## Ti8NiZn3 (001) (space group P4/mmm), no spin
r2SCAN meta-GGA results
γ_surf: 1.8 J/m^2

## Ti4As3 (611) (space group I-43d)
r2SCAN meta-GGA results
γ_surf: 1.4 J/m^2

## pentavanadium trisilicide (001) (space group I4/mcm)
r2SCAN meta-GGA results
γ_surf: 2.5 J/m^2

## Pd6Se (010) (space group Pnma)
r2SCAN+rVV10 results
γ_surf: 1.3 J/m^2

## CaCu3Ir4O12 (space group Im-3), (301) surface
r2SCAN meta-GGA results
γ_surf: 1.4 J/m^2

## Y5Fe2Te2 (021) (space group Cmcm)
r2SCAN meta-GGA results
γ_surf: 0.8 J/m^2

## Al4B6O15 (4-3-11) (space group R3)
r2SCAN+rVV10 results
γ_surf: 1.5 J/m^2

## ZnBe2Se3 (33-1) (space group Cc)
r2SCAN+rVV10 results
γ_surf: 0.7 J/m^2

## ErBiO3 (110) (space group Ibca)
r2SCAN meta-GGA results
γ_surf: 0.7 J/m^2

## La7YSc8O24 (space group Cm), (120) surface
r2SCAN meta-GGA results
γ_surf: 1.3 J/m^2

## Bi2AsTe (11-23) (space group R-3m)
r2SCAN+rVV10 results
γ_surf: 0.4 J/m^2

## HoAgTe2 (102) (space group P-421m)
r2SCAN meta-GGA results
γ_surf: 0.4 J/m^2

## Li2MgGeTe4 (space group I-4), (103) surface
r2SCAN meta-GGA results
γ_surf: 0.4 J/m^2

## Tl4V2O7 (space group P-3m1), (10-10) surface
r2SCAN meta-GGA results
γ_surf: 0.3 J/m^2

## Sc2Ti2O7 (space group Fd-3m), (210) surface
r2SCAN meta-GGA results
remark: perhaps lowered by a distortion
γ_surf: 1.2 J/m^2

## ZnAlAsS (space group R3m), (01-18) surface
r2SCAN meta-GGA results
γ_surf: 0.7 J/m^2

## Sc5Zr5Ga6 (211) (space group Amm2)
r2SCAN meta-GGA results
γ_surf: 1.6 J/m^2

## TiBe8Sn7As12P4 (space group P1), (100) surface
r2SCAN meta-GGA results
remark: may be polar
γ_surf: 0.9 J/m^2

## ZrMoN2 (10-12) (space group P63/mmc)
r2SCAN meta-GGA results
γ_surf: 1.5 J/m^2

## Y2InGe2 (100) (space group P4/mbm)
r2SCAN meta-GGA results
γ_surf: 0.8 J/m^2

## AgZn18W17N36 (111) (space group P-6m2)
r2SCAN meta-GGA results
γ_surf: 1.8 J/m^2

## Ba3Pt2Zn (101) (space group Pnma)
r2SCAN meta-GGA results
γ_surf: 0.4 J/m^2

## Mg2NbN3 (10-1) (space group C2/m)
r2SCAN meta-GGA results
γ_surf: 1.2 J/m^2

## Hg8Cd7SnO16 (120) (space group C2/m)
r2SCAN meta-GGA results
γ_surf: 0.5 J/m^2

## Ti2Si3 (001) (space group Fmmm)
r2SCAN meta-GGA results
γ_surf: 1.6 J/m^2

## Y2Co7 (space group R-3m), (10-11) surface
r2SCAN meta-GGA results
γ_surf: 1.7 J/m^2

## Hg8Cd3RuTe12 (110) (space group P1)
r2SCAN+rVV10 results
γ_surf: 0.3 J/m^2

## Mn2Ga5 (210) (space group P4/mbm)
r2SCAN meta-GGA results
γ_surf: 1.0 J/m^2

## Ag8PtIn7Te8Se8 (010) (space group P1)
r2SCAN+rVV10 results
γ_surf: 0.6 J/m^2

## AgInSiSe4 (100) (space group I-4)
r2SCAN+rVV10 results
γ_surf: 0.5 J/m^2

## Mg2RhIn5 (001) (space group P4/mmm)
r2SCAN meta-GGA results
γ_surf: 0.3 J/m^2

## Sr2Nb5O9 (201) (space group P4/mmm)
r2SCAN meta-GGA results
γ_surf: 1.4 J/m^2